First-principles data

PdNiCu2 (space group R-3m) | SevenNet-l3i5 (machine-learned potential) | formation energy -0.01 eV per atom
MoGe2 (space group P6222) | PBEsol | formation energy -0.20 eV per atom
Sc2Pt4AlGe (space group Amm2) | r2SCAN+SOC (remark: doubtful: it includes the strain energy of another functional's geometry) | formation energy -1.12 eV per atom
Pt2Fe (space group P6_3/mmc) | SevenNet-l3i5 (machine-learned potential) | formation energy -0.12 eV per atom